DFT results

[r²SCAN] trigonal LiYbAlF6 (space group P-31c): mean Li Bader volume = 2.8 Å3, mean Yb Bader volume = 15.6 Å3, mean Al Bader volume = 3.0 Å3, mean F Bader volume = 14.3 Å3
[r²SCAN] Ba3Mg4In2 (space group C2/m): mean Ba Bader volume = 32.5 Å3, mean Mg Bader volume = 25.9 Å3, mean In Bader volume = 56.3 Å3
[r2SCAN+rVV10] monoclinic Rh2Se2BrCl (space group Cm): first-neighbor distance r(Rh–Se) = 2.40 angstrom, first-neighbor distance r(Rh–Cl) = 2.50 angstrom, first-neighbor distance r(Rh–Br) = 2.59 angstrom
[r2SCAN+rVV10] Na2Tl3GaBr6 (space group C2/m): ΔEf = -1.13 eV per atom
[r2SCAN+rVV10] ZrTaS4 (space group C2/m): elastic stiffness constant C46 = -17.9 GPa
[r²SCAN] X1-LSO: m*_DOS (electrons) = 0.48 m₀, Nc at 300 K = 8.4e+18 cm^-3, energy difference between the first and second conduction bands = 0.76 eV, mh = 3.4 m₀, DOS effective mass m*_DOS (holes) = 7.9 m₀, valence-band effective DOS at 300 K = 5.6e+20 cm^-3
[r²SCAN] cubic Ta4Fe7Ge6 (space group Im-3m): bulk elastic modulus = 169 GPa
[r²SCAN] Zr2CBi (space group P63/mmc): imaginary dielectric function ε2 (interband only) at 0.5 eV = 41, imaginary dielectric function ε2 (interband only) at 0.75 eV = 32, imaginary dielectric function ε2 (interband only) at 1 eV = 26, imaginary dielectric function ε2 (interband only) at 1.25 eV = 25, imaginary dielectric function ε2 (interband only) at 1.5 eV = 22, imaginary dielectric function ε2 (interband only) at 2 eV = 16
[r²SCAN] yavapaiite-type BaGe(PO4)2: band-gap shift per unit pressure = 79.8 meV/GPa, computed slope of Eg versus the natural logarithm of volume = -5.60 eV, computed dE_g^dir/d ln V = -5.98 eV, bulk modulus (K) = 70.2 GPa
[r²SCAN] orthorhombic ZrWAl (space group Imma): intensity reflection coefficient at 450 nm = 51 %, intensity reflection coefficient at 550 nm = 57 %, intensity reflection coefficient at 633 nm = 60 %, intensity reflection coefficient at 650 nm = 60 %
[r2SCAN+rVV10] Tl3YPu2Se6 (space group C2/m): m*_DOS (electrons) = 6.6 m₀, Nc at 300 K = 4.3e+20 cm^-3, energy distance to the next-lowest conduction band with the same spin orientation = 0.02 eV, mh = 25 m₀, DOS effective mass m*_DOS (holes) = 9.3 m₀, valence-band effective DOS at 300 K = 7.1e+20 cm^-3
[r²SCAN] trigonal Ba3CeSn2O9 (space group P-3m1), 119Sn Mössbauer effect: δ(Sn) relative to CaSnO3 or SnO2 = 0.13 mm/s, QS(Sn) = -0.08 mm/s, Sn-site Vzz = 0.94 ×10²¹ V/m², asymmetry parameter of the electric field gradient at Sn = 0.00
[r²SCAN] orthorhombic MnInZrSe3 (space group Cmcm): modulus of rigidity = 18.4 GPa, Young modulus = 46.5 GPa, Poisson ratio (ν) = 0.26, density ρ = 5.68 g cm⁻³, bulk modulus (K) = 29.3 GPa, universal anisotropy index A^U = 1.9
[r2SCAN+rVV10] monoclinic La4Sb2O (space group P21/m): first-neighbor distance r(La–O) = 2.33 angstrom, first-neighbor distance r(La–Sb) = 3.22 angstrom
[r2SCAN+U] Ca3YTi4O12 (space group Pm): 4d-projected electron count per Y site in the occupied bands = 1.1, barycentre of the filled part of the Y 4d band referenced to the Fermi energy = -6.01 eV, 3d-projected electron count per Ti site in the occupied bands = 2.0, barycentre of the filled part of the Ti 3d band referenced to the Fermi energy = -5.99 eV, 2p-projected electron count per O site in the occupied bands = 5.1, barycentre of the filled part of the O 2p band referenced to the Fermi energy = -5.41 eV
[r2SCAN+rVV10] monoclinic CsAuI2Cl2 (space group P21/c): Cs-site Vzz = -5.55 ×10²¹ V/m², asymmetry parameter of the electric field gradient at Cs = 0.64, absolute value of the nuclear quadrupole coupling constant of cesium = 0.461 MHz, frequency of the uppermost Cs NQR line = 0.094 MHz, I-site Vzz = 86.1 ×10²¹ V/m², asymmetry parameter of the electric field gradient at I = 0.13
[r²SCAN] orthorhombic CuNi3Sn2S8 (space group Imm2): total magnetic moment per atom = 0.07 μB per atom
[r²SCAN] MgAg4Au (space group C2/m): density of states at the Fermi energy = 0.27 per eV per atom
[r2SCAN+U+rVV10] trigonal CsYNiCl6 (space group P312): hole effective mass in the ab plane = 7.8 m₀, hole effective mass along the c axis = 10 m₀
[r²SCAN] tetragonal Nb2VRu (space group P4/mmm): absolute value of the nuclear quadrupole coupling constant of vanadium = 2.66 MHz, frequency of the uppermost V NQR line = 0.570 MHz, Ru-site Vzz = 6.65 ×10²¹ V/m², asymmetry parameter of the electric field gradient at Ru = 0.00, absolute value of the nuclear quadrupole coupling constant of ruthenium = 74.0 MHz, frequency of the uppermost Ru NQR line = 22.2 MHz
[r²SCAN] monoclinic Y2Sc4In3C3 (space group C2/c): Fermi-level DOS projected onto Y 4d orbitals (per eV per Y atom) = 0.40, Fermi-level DOS projected onto Sc 3d orbitals (per eV per Sc atom) = 0.53, Fermi-level DOS projected onto In 5s orbitals (per eV per In atom) = 0.075, Fermi-level DOS projected onto In 5p orbitals (per eV per In atom) = 0.73, Fermi-level DOS projected onto C 2p orbitals (per eV per C atom) = 0.11
[r²SCAN] tetragonal PuOTe (space group P4/nmm): ΔEf = -2.42 eV per atom
[r²SCAN] tetragonal MgZr2Au (space group P4mm): bulk elastic modulus = 84 GPa
[r²SCAN] monoclinic La2PtSn3 (space group Cm): imaginary dielectric function ε2 (interband only) at 3 eV = 15, imaginary dielectric function ε2 (interband only) at 5 eV = 9.1